Computed values

At the transition-state theory on r²SCAN+rVV10 level, the reaction O-H* + Ru(chd)(CO)3 → O-Ru(CO)3(chd·H)* (Ru(chd)(CO)3 = tricarbonyl(1,3-cyclohexadiene)ruthenium) at a full inhibitor layer of trimethoxy(propyl)silane (bound by Si(nPr)(OMe)3 + H* → SiC5H13O2* + CH4O; 2.8 per nm²), less one molecule per cell, on amorphous SiO$_{2}$ surface with an OH density of 4.1 nm⁻² (surface cell area 1.45 nm², p = 10 Pa) (remark: not checked against measurements; one patch of a glass that a learned potential made; the product can fall back, so it assumes a further step that takes 1 s; the slab has a lower form; with estimated vibrations) shows a log10 of net reaction events per site per second at 150 °C, disregarding competing reactions of -22.9, a log10 of net reaction events per site per second at 250 °C, disregarding competing reactions of -21.5 and a log10 of net reaction events per site per second at 350 °C, disregarding competing reactions of -20.5.